Computed values

| Compound | Case | Method | Remark | Result |
|---|---|---|---|---|
| the gas-phase dissociative ionization e⁻ + InHCl2 → InHCl⁺ + Cl + 2 e⁻ | - | CCSD(T)//ωB97X-D3(BJ) | not checked against measurements | thermodynamic threshold energy at 0 K 11.31 eV |
| β-Si3N4(0001) with 6.0 OH and 6.0 NH per nm², carrying the product of O-H* + Ru(EtCp)2 → O-Ru(EtCp)* + EtCpH | reaction Ru(EtCp)* + H2 → RuH(EtCp)* + H* (with that H on an atom that held the fragment), surface cell area 1.50 nm², p = 10 Pa | transition-state theory on ωB97M-V//r2SCAN+rVV10 | not checked against measurements; the slab has a lower form | log10 k_r (reverse reaction, k_r in s⁻¹) at 250 °C 7.8 |
| ZnEt2 adsorbed on fluorinated bixbyite In2O3(111), with 3.4 bridging F per nm² | coverage 0.56 per nm², intact | RPBE-D3//r2SCAN+rVV10 | not checked against measurements; at best metastable, as a reacted form is lower in r2SCAN+rVV10; a bond of the surface opens | ΔE_ads (negative means binding) -0.58 eV |
| gas-phase reaction Zr(MeCp)(OMe)3 → Zr(MeCp)(OMe)2 + OMe | - | a collision-limit estimate on ωB97M-V//PBE0-D3(BJ) | not checked against measurements | log10 k_∞ (s⁻¹), upper bound, 200 °C -29.0; log10 k_∞ (s⁻¹), upper bound, 300 °C -20.5; log10 k_∞ (s⁻¹), upper bound, 400 °C -14.6 |